Simulation summary

Task: estimate the DFT (PBE) result for NbTaLi₂O₆ in #146 (remark: doubtful).
Answer: average electron effective mass 3.01 m0

Q: What does DFT (PBEsol) give for Sr₄Te₃S in #221?
A: The average electron effective mass is 0.34 m0.